Calculated properties

When interstitial hydrogen near the interface between amorphous HfO2 and the underlying amorphous In2O3 (0.5 Å into the amorphous HfO2 from interface 2, bonded to 1 O at charge +1, bonded to 2 In at charge -1) is calculated with HSE06 (remark: one site in one model; shallow levels aren't counted; its depth differs with its charge), the stable charge across the gap of amorphous In2O3 is 1 e.